Calculations on the reaction Si* + F* + CH3COOH(g) → Si(CH3COO)* + HF(g) at a top Si atom (originally bonded to 3 O and 1 F) on SiO2(101) (α-cristobalite) with 4.9 F nm⁻² (simulation cell with a 1.63 nm² cross-section parallel to the surface) with ωB97M-V//r²SCAN+rVV10 (remark: not checked against measurements) yield an energy change on ligand uptake of 0.42 eV.
Calculations on the gas-phase ion-pair formation e⁻ + ZnCl(iPr-amd) → Zn(iPr-amd)⁺ + Cl⁻ + e⁻ (iPr-amd: N,N'-diisopropylacetamidinato) with ωB97M-V//ωB97X-D3(BJ) (remark: not checked against measurements) yield a thermochemical threshold at 0 K of 7.51 eV.
With harmonic transition-state theory on rev-vdW-DF2, we obtain for the reaction CH2C* + O* → CHC* + OH* on Ru(10-11) (remark: this method missed its lab check on barriers) a log10 of the forward rate constant in s⁻¹ at 200 °C, per site at unit coverages of 0.7, a log10 of the forward rate constant in s⁻¹ at 300 °C, per site at unit coverages of 2.9, a log10 of the forward rate constant in s⁻¹ at 400 °C, per site at unit coverages of 4.4 and a log10 of the reverse reaction rate per site in s⁻¹ at unit coverages and 300 °C of 4.9.
Calculations on the point defect F_i in baddeleyite-type hafnia (C1-symmetric defect with net charge -1) with PBEsol at r²SCAN's lattice yield a shortest F–Hf bond length at the defect of 2.132 angstrom.
With rev-vdW-DF2//r²SCAN+rVV10, we obtain for the reaction Ru(dmbd)(CO)3 → Ru(dmbd)(CO)2* + CO* (Ru(dmbd)(CO)3 = tricarbonyl(2,3-dimethylbutadiene)ruthenium) at a full inhibitor layer of butanethiol (bound by BuSH → C4H9S* + ½ H2; 6.1 per nm²), less one molecule per cell, on bare Cu(111) (1.48 nm² cell) (remark: not checked against measurements; a higher saddle may lie on the way; the inhibitors move aside, over an unknown barrier; the top may be a constrained point on the way into the layer) a transition-state level, with the zero of energy at the separated reactants of 2.40 eV.
With HSE, we obtain for Si_Hf defect in a free-standing 1T-HfS2 monolayer (remark: not checked against measurements) a formation energy when neutral (from diamond-structure Si and hcp Hf) of 4.33 eV.
With r²SCAN ΔSCF on r²SCAN+rVV10 geometries, we obtain for a surface Si atom (bonded to 3 Si, and to F of the adsorbate; 0.3 Å below the adsorbate-free surface's top heavy atom) beside reacted HF (split into F (on Si) and H (on Si)) on adsorbate-free Si(100) with buckled Si-Si dimers in a p(2×2) arrangement (adsorption density 0.85 nm⁻²) (remark: other products may be lower) a BE(Si 2p3/2) relative to E_vac of the surface prior to adsorption (single-line experimental calibration) of 105.54 eV, a ΔE_B(Si 2p3/2) relative to the substrate line of 1.30 eV, a Si 2p3/2 BE shift from the substrate line (initial-state part only) of 0.90 eV and a final-state (screening) contribution to the Si 2p3/2 binding energy shift from the substrate line of 0.40 eV.
Calculations on an O atom (bonded to 1 In and 2 Ga; 2.68 Å from the defect) at an O vacancy holding one H (charge +1; as H on metal; the missing O was bonded to 1 In, 1 Ga and 2 Zn; nearest metals Zn at 1.7 Å, Zn at 1.8 Å, Ga at 2.1 Å, In at 3.0 Å and Zn at 3.2 Å) in amorphous InGaZnO4 quenched at 3 K/ps with r²SCAN (remark: such values missed their lab check; a learned potential made the glass; includes a lasting rearrangement of the glass) yield a ¹⁷O quadrupolar coupling constant C_Q of 3.94 MHz and a η_Q of 0.20.
Calculations on the reaction RhO(Me-amd)* → Rh(Me-amd)* + O* on Rh(111) (Me-amd: N,N'-dimethylacetamidinate) with harmonic transition-state theory on RPBE//rev-vdW-DF2 yield a log10 k_fwd (s⁻¹) at 200 °C of 11.5, a log10 k_fwd (s⁻¹) at 300 °C of 11.9, a log10 k_fwd (s⁻¹) at 400 °C of 12.1 and a log10 of the reverse reaction rate per site in s⁻¹ at unit coverages and 300 °C of 10.8.
Calculations on substitutional Sb on the Si site at the (4,1) stacking fault on the (0001) plane in silicon carbide (space group #186) (4H polytype, Zhdanov notation read toward the Si face, charge state +1, relative to its bulk h site on the lower-energy side of the polar fault) with r²SCAN (VASP) (remark: not checked against measurements; uncertain by about 0.005 eV from the potential step across the fault) yield an E_seg (cubic stacking, 0.3 Å from the fault midplane toward the cation face) of 0.124 eV, a site energy at 2.2 Å from the fault center toward the anion face (cubic stacking) of 0.052 eV, a site energy ΔE in a hexagonal (h) stacking environment, 2.8 Å from the centre of the planar defect towards the cation-terminated face of 0.137 eV, a site energy at 4.7 Å from the fault center toward the anion face (cubic stacking) of 0.021 eV and a site energy at 9.8 Å from the fault center toward the anion face (cubic stacking) of 0.026 eV.
With ωB97M-V//r²SCAN+rVV10, we obtain for Mo(C6H6)2 adsorbed on diamond(100)-(2×1), with one H on each dimer atom (coverage 0.99 per nm², intact) (remark: not checked against measurements) an adsorption energy, negative when adsorption is favourable of -0.63 eV.
Calculations on the gas-phase ion-pair formation e⁻ + MoCpH(CO)2 → MoH(CO)2⁺ + Cp⁻ + e⁻ with ωB97M-V//ωB97X-D3(BJ) (remark: not checked against measurements; a ground state's spin is unsure) yield a thermochemical threshold at 0 K of 9.85 eV.
With rev-vdW-DF2//PBE0-D3(BJ), we obtain for the gas-phase reaction Hf(N(CH3)2)3Cp → Hf(CH3NCH2)(N(CH3)2)Cp + HN(CH3)2 (remark: not checked against measurements) an enthalpy of reaction at 298 K of 212.7 kJ/mol.
Calculations on the gas-phase dissociative ionization e⁻ + TiCl2Br2 → TiClBr2⁺ + Cl + 2 e⁻ with PBE0-D3(BJ)//ωB97X-D3(BJ) (remark: not checked against measurements) yield a thermochemical threshold at 0 K of 12.57 eV.
With B2GP-PLYP-D3(BJ)//ωB97X-D3(BJ), we obtain for dissociative ionization of gaseous TiCl2Br into TiCl2 + Br⁺ + 2 e⁻ by electron impact (remark: not checked against measurements) a thermochemical threshold at 0 K of 15.50 eV.
With RPBE on r²SCAN+rVV10 geometries, we obtain for Pt adatom on free-standing DV-graphene (remark: not checked against measurements; leaving the opening costs more) a permeation barrier across the sheet, referenced to the landing site of 0.22 eV.
Calculations on an O atom (bonded to 2 In and 2 Zn; 3.34 Å from the defect) at interstitial H (charge +1; as a hydroxyl; nearest metals Zn at 2.3 Å, Zn at 2.4 Å, Zn at 2.4 Å, In at 2.5 Å and Ga at 3.0 Å) in non-crystalline In–Ga–Zn oxide with [In]:[Ga]:[Zn] = 4:2:3 with r²SCAN (remark: such values missed their lab check; a learned potential made the glass; the sign means little, as η is near 1) yield a ¹⁷O quadrupolar coupling constant C_Q of -2.68 MHz and a η_Q of 0.95.
Calculations on C-doped monoclinic HfO2 (P21/c) with 12.5% of cation sites substituted (no applied stress, one SQS realization with cell contents Hf28C4O64) with HSE06 on r²SCAN+rVV10 geometries (remark: not checked against measurements) yield a computed E_g (counting any defect levels) of 5.4 eV.
With r²SCAN+rVV10, we obtain for a shorted capacitor of wurtzite Al0.75Sc0.25N (0001) between Cu(111) electrodes (8 cation planes thick, ordered alloy with zigzag chains of the rarer cation, fcc Cu strained to fit the film, abrupt single-domain model, planes counted from the interface that the polarization points away from) (remark: not checked against measurements) a Bader charge averaged over the cations in cation plane 7 of 2.27 e and a Bader charge averaged over the cations in cation plane 8 of 2.17 e.
With transition-state theory on optB88-vdW//r²SCAN+rVV10 (no better than guessing on published processes), we obtain for the initial uptake of HfCl4 after the inhibitor dichlorodimethylsilane (100 Pa; a layer with a one-molecule gap in each cell wherever it stays) on bare W(110) versus amorphous Si3N4 with 4.3 NH2 and 4.3 NH per nm² (P_prec = 10 Pa) (remark: r2SCAN+rVV10 missed its lab check on sticking probabilities; first steps on ideal surfaces, not a film's selectivity; one patch of a glass that a learned potential made; the limits are for a further step that takes 1 s or no time; the slab has a lower form; this approach missed its lab check on selectivity; uptake on Si3N4 is rough; uptake on W(110) may be too high) a lower bound on log10(r_uptake on W(110) / r_uptake on Si3N4) at 250 °C of 0.0 and an upper limit of log10 of the uptake rate on W(110) over that on Si3N4 at 250 °C of 1.4.
With ωB97M-V/SMD//B3LYP-D4, we obtain for the intermediate in the aqueous oxidation of the Si-H bond of Si(SiH3)2F-H (a cluster model of silicon) by HO2⁻ (3 further explicit waters, etchant at 1 mol/L, multistep oxidation; at this point: adduct) a WBI of the Si–H bond to the leaving group of 0.88, an IAO net charge q(Si) of the central atom of 0.79 e, an IAO partial charge of the leaving hydrogen atom of -0.18 e and a Wiberg bond index of the newly formed Si–O bond of 0.47.
With ωB97M-V/SMD//B3LYP-D4 with 12 explicit outer waters plus a DLPNO-CCSD(T) correction found without them, we obtain for the reaction [Zr(C2O4)(OH)2(H2O)3](aq) ⇌ [Zr(C2O4)(OH)3(H2O)]⁻(aq) + H2O + H⁺(aq) (ligand, in any protonation state: oxalate) (remark: the same calculation in ωB97M-V/SMD missed its lab check; the method's mean absolute error on like measurements is 1.9 log units) a pK_a at 25 °C of 6.5.
Calculations on a C atom (in C12H30HfN3; bonded to 3 H and C; one of 6 alike) of the adsorbed product of the step N-H* + Hf(NEt2)4 → N-Hf(NEt2)3* + HNEt2 on β-Si3N4 (0001) facet functionalized with NH2 at 6.0/nm² and NH at 6.0/nm² (adsorption density 0.67 nm⁻²) with HSE06 ΔSCF on r²SCAN+rVV10 geometries (remark: not checked against measurements; the product may have lower forms) yield a core-level C 1s binding-energy shift (relative to C bonded to 3 H and C in gaseous Hf(NEt2)4) of -1.14 eV.
Calculations on MoI3 adsorbed on Si-terminated Mo3Si(110) with r²SCAN+rVV10//rev-vdW-DF2 (remark: the same calculation in rev-vdW-DF2 missed its lab check) yield a surface binding energy of the adsorbate, E_b (negative if bound) of -4.99 eV and a formation energy w.r.t. Mo(s) + HI(g) + H2(g) of -4.57 eV.
With r²SCAN, we obtain for silver diffusion by exchange with a vacancy in zirconium mononitride (space group #225) (on the N sublattice, in a pair with one N vacancy) a Bader charge on Ag in the most stable configuration of -1.37 e, a magnetic moment of the silver atom in the minimum-energy configuration of 0.0 μ_B, a defect-induced volume change upon relaxation, lowest-energy state of 16.4 Å3, a nearest silver-zirconium separation in the lowest-energy state of 2.52 angstrom and a nearest silver-nitrogen separation in the lowest-energy state of 3.26 angstrom.
With RPBE ΔSCF on r²SCAN+rVV10 geometries, we obtain for an F atom (bonded to C; F-C 1.34 Å; one of 3 alike) of intact adsorbed hexafluoroacetylacetone (enol) on pristine Mo(110) (adsorption density 0.89 nm⁻²) (remark: not checked against measurements) a core-level F 1s binding-energy shift (relative to F bonded to C in gaseous Hhfac, 1.35 Å from its heavy neighbour, after adding the adsorbate-free surface's work function) of -2.13 eV.
Calculations on a pair of neutral Br and Au atoms in vacuum (lowest-lying state found, taken as positive with the positive pole at Au) with scalar-relativistic r²SCAN yield a dipole moment function μ(R) at R = 1.4 Å of 1.56 D, a dipole moment function μ(R) at R = 1.5 Å of 1.73 D, a dipole moment function μ(R) at R = 1.6 Å of 1.87 D, a dipole moment function μ(R) at R = 1.8 Å of 2.10 D, a dipole moment function μ(R) at R = 2 Å of 2.37 D and a dipole moment function μ(R) at R = 2.2 Å of 2.71 D.
With RPBE//rev-vdW-DF2, we obtain for the reaction 2 RuAl(s) + Ru(chd)(CO)3(g) → Al2O3(s) + 3 Ru(s) + 7 C(s) + 2 CH4(g) (chd: 1,3-cyclohexadiene) (remark: this method missed its lab check, putting depositions too far uphill) an E_elec(products) − E_elec(reactants) of -8.23 eV, a thermodynamic driving force as ΔG of reaction at 200 °C, each gas at 1 bar of -8.06 eV, a thermodynamic driving force as ΔG of reaction at 300 °C, each gas at 1 bar of -8.02 eV and a thermodynamic driving force as ΔG of reaction at 400 °C, each gas at 1 bar of -7.95 eV.
Calculations on a C atom (in C2H5O2; bonded to 3 H and C) of reacted acetic acid (turned into C2H5O2 (with H from the slab, on Si)) on hydrogen-passivated Si0.5Ge0.5(100)-2×1 surface (one H on each dimer atom) (adsorption density 0.82 nm⁻²) with r²SCAN ΔSCF on r²SCAN+rVV10 geometries (remark: not checked against measurements; one random arrangement of the alloy; other products may be lower) yield a ΔBE(C 1s) vs. C bonded to 3 H and C in AcOH(g) of -1.64 eV, an initial-state C 1s CLS vs. C with 3 H and one C as nearest neighbors in AcOH vapor of -0.15 eV and a final-state contribution to the C 1s core-level shift relative to C bonded to 3 H and C in gas-phase AcOH of -1.49 eV.
Calculations on the reaction RuCp2 → C10H9Ru* + H* (by C-H scission, with the H going to the surface's N; RuCp2 = bis(cyclopentadienyl)ruthenium) at a full inhibitor layer of butylphosphonic acid (bound by BuPO3H2 → PC4H10O3* + ½ H2; 5.6 per nm²), less one molecule per cell, on clean TiN(100) surface (10 Pa gas pressure, 1.78 nm² cell) with transition-state theory on rev-vdW-DF2//r²SCAN+rVV10 (remark: not checked against measurements; a structure isn't fully relaxed; from a constrained structure, not a true saddle; with estimated vibrations) yield a common logarithm of the forward reaction rate coefficient (per second, from the adsorbed state) at 250 °C of -36.4.
With r²SCAN+rVV10, we obtain for a surface Si atom (bonded to 4 Co and 2 Si, and to N of the adsorbate; 1.3 Å below the adsorbate-free surface's top heavy atom) beside reacted NF3 (split into N (on Co and Si) and 3 × F (on Si)) on adsorbate-free CoSi2(111) cut to expose an intact Si-Co-Si sandwich layer (adsorption density 0.91 nm⁻²) (remark: other products may be lower) a minimum Si–Co bond length of 2.17 angstrom, a distance from Si to its farthest bonded Co neighbor of 2.31 angstrom, a Si–Si bond length of 2.54 angstrom and a distance from surface Si to the bonded N atom of the adsorbate of 1.78 angstrom.
With r²SCAN, we obtain for an H atom (neighbours Zn at 1.67 Å (which has 3 O), Zn at 1.68 Å (3 O); nearest O at 2.89 and 2.90 Å) at an O vacancy holding one H (charge +1; as H on metal; the missing O was bonded to 4 Zn; nearest metals Zn at 1.7 Å, Zn at 2.1 Å, Zn at 2.8 Å, Zn at 3.2 Å and Zn at 3.6 Å) in amorphous Ga-Zn oxide (Ga:Zn = 1:5) (remark: such values missed their lab check, which had only other elements; a learned potential made the glass; includes a lasting rearrangement of the glass) a ²H quadrupole coupling constant C_Q of 0.065 MHz and a η_Q of 0.41.